We ran HISS+SOC on the (100) surface of HgZnTe2 [Pmn21] (4.4 Å film) and found that its IP is 5.8 eV.
We ran GAM on Ba1 Bi1 Cd1 F1 [P4/nmm] (remark: doubtful: it includes the strain energy of another functional's geometry) and found that its formation enthalpy is -1.6 eV atom⁻¹.
We ran SevenNet-0 (machine-learned potential) on the (001) Cu6 Mn1 Pt2 surface [C2/m] (11.1 Å film) (remark: not the ground state) and found that its surface energy is 1.2 J m-2.
We ran r2SCAN+D3(BJ)-ATM on neutral Oᵢ in Cd1 O4 Rb2 Zn2 [C2/m] (36-atom cell, from the pure elements) and found that its formation energy E_f is 0.7 eV.
We ran PBEsol+SOC on the (110) surface of MnFeNiGa [F-43m] (4.0 Å film) and found that its work function Φ is 4.4 eV.
When the (100) Ge2 Pd2 Pt1 surface [Cmc2₁] (5.7 Å film) is calculated with GGA-PBEsol, the surface energy is 1.3 J m-2.
When neutral Oᵢ in Ge1 O8 Sn3 [Cm] (36-atom cell) is calculated with GGA-PBEsol, the calculated largest Eg near the Fermi energy is 1.826 eV and the calculated occupied-unoccupied gap is 1.826 eV.
We ran GGA-PBEsol on As_Se in F2 La2 O1 Se1 [R-3m] (1 in 6) and found that its calculated largest Eg near the Fermi energy is 1.856 eV and its calculated occupied-unoccupied gap is 0.000 eV.
When B1 Co1 Cr1 [Fmmm] is calculated with PBEsol+SOC, the electronic DOS in a window of about ±0.2 eV centered on the Fermi energy is 0.860 states/eV per atom, the largest on-site spin moment is 0.767 μ_B and the largest single-atom μ_orb (magnitude) is 0.035 μ_B.
We ran DFT-LDA on the (010) surface of InAl3Sb4 [Cm] (8.9 Å film) and found that its IP is 4.9 eV.
When the (10-11) Pd2 Sn1 Ti2 surface [R-3m] (7.4 Å film) is calculated with MS0 (remark: doubtful: it includes the strain energy of another functional's geometry), the surface energy is 1.8 J m-2.
When Mg4ZrZn5 [P4/mmm] is calculated with GGA-PBEsol, the calculated band gap is 0.0 eV.
When In5 Ti2 [P4/mbm] is calculated with r2SCAN+D3(BJ), the electronic DOS in a window of about ±0.4 eV centered on the Fermi energy is 0.615 states/eV per atom.
When Pd25 Si2 Ta9 [C2] (far pair) is calculated with MS-B86bl, the electronic DOS in a window of about ±0.4 eV centered on the Fermi energy is 0.492 states/eV per atom.
When Co2 Ni1 Rb2 S4 [Fmmm] is calculated with r²SCAN, the largest on-site spin moment is 1.019 μ_B.
We ran GGA-PBEsol on the (110) Hf1 Mg1 Pd1 Pt1 surface [F-43m] (11.4 Å film) and found that its surface energy is 1.5 J m-2.
We ran DD-RSH-CAM on Au substituting for In (site 2 of 2) in gamma-InSe [R3m] (7.14% Au) and found that its calculated occupied-unoccupied gap is 0.944 eV.
We ran PET-OMat-S (machine-learned potential) on the (11-20) barium nickelate surface [P6₃mc] (5.6 Å film) and found that its surface energy is 0.8 J m-2.
We ran r²SCAN on Fe2Ga2S5 [P-3m1] (remark: not the ground state) and found that its largest on-site spin moment is 3.562 μ_B.
We ran BLYP on the (11-20) Al2 Co2 Ti1 surface [R3m] (8.2 Å film) (remark: doubtful: it includes the strain energy of another functional's geometry) and found that its surface energy is 0.9 J m-2.
We ran GGA-PBEsol on neutral V_As (site 2 of 7) in Al2 As7 Ga1 In4 [R3m] (42-atom cell, from the pure elements) (remark: doubtful) and found that its formation energy E_f is 2.7 eV.
We ran r²SCAN on InAlGa2As2P2 [Pm] and found that its calculated band gap is 1.4 eV.
We ran r2SCAN+D3(BJ) on the (11-20) In1 S2 Te1 surface [R-3m] (13.2 Å film) and found that its surface energy is 0.5 J m-2.
When a sheet of Bi2Sb4S4Te5 [Cm] (1 layer) is calculated with r2SCAN+D3(BJ), the average distance from each atom to its closest neighbor is 2.826 Å, the vertical height h between the lowest and highest atoms is 7.359 Å, the unit cell dimension a is 4.141 Å and the lattice constant b is 21.48 Å.
We ran OFR2 on Sn_Ga (site 1 of 5) in Ba2 Cu1 Ga7 [C222] (1 in 21) (remark: doubtful: it includes the strain energy of another functional's geometry) and found that its substitutional energy is 0.1 eV.
When the (100) Cr3 O8 Zn2 surface [C2/m] (9.5 Å film) is calculated with PBEsol+SOC (remark: doubtful: it includes the strain energy of another functional's geometry), the surface energy is 0.5 J m-2.
When Nb substituting for Sb (6-fold site) in YSb4Te7 [P-3m1] (1 in 12) is calculated with DFT-LDA, the electronic DOS in a window of about ±0.4 eV centered on the Fermi energy is 0.578 states/eV per atom.
We ran r²SCAN on a neutral O interstitial in Zr2ZnGa3 [R-3m] (24-atom cell) and found that its electronic DOS in a window of about ±0.4 eV centered on the Fermi energy is 0.394 states/eV per atom.
When Si_Ga (3-fold site) in Ba5 Ga5 Sn1 [P-6m2] (1 in 20) is calculated with GGA-PBEsol, the electronic DOS in a window of about ±0.4 eV centered on the Fermi energy is 0.410 states/eV per atom.
When Mg1 Pd1 Y1 [P-62m] is calculated with HSE, the electronic DOS in a window of about ±0.4 eV centered on the Fermi energy is 0.634 states/eV per atom.
When neutral V_La (site 2 of 2) in Al1 La1 Zn1 [Imm2] (24-atom cell, from the pure elements) is calculated with PET-MAD-S 1.6 (machine-learned potential), the formation energy E_f is 3.0 eV.
We ran r²SCAN on the (11-20) surface of TlMnAsI6 [P312] (3.7 Å film) (remark: doubtful: it includes the strain energy of another functional's geometry) and found that its surface energy is 0.1 J m-2.